r2SCAN gives the Σ33 (554)[1-10] symmetric tilt grain boundary in bcc W (remark: this method missed its lab check) a grain boundary energy of 2.772 J/m² and an excess volume per area of 0.32 Å.